r2SCAN+rVV10 run on adsorbed iridium cluster of 6 atoms on clean TiN(100), most stable flat-lying geometry finished: shortest intracluster Ir–Ir distance = 2.51 Å, nearest-neighbour distance to surface N = 2.02 Å, net Bader charge of the cluster = -2.04 e, net Hirshfeld spin moment of the cluster = 0.0 μ_B, E_adh, frozen free-cluster reference (positive = bound) = 15.29 eV
r2SCAN+rVV10 run on a 3-atom Ir cluster on α-cristobalite SiO2(101) with 2.4 OSiMe3 and 2.4 OH per nm², lowest flat-lying form (remark: may include a change of the surface itself; an atom lies within the surface) finished: shortest intracluster Ir–Ir distance = 2.29 Å, nearest-neighbour distance to surface H = 1.81 Å, net Bader charge of the cluster = -0.02 e, net Hirshfeld spin moment of the cluster = 2.8 μ_B, E_adh, frozen free-cluster reference (positive = bound) = 3.11 eV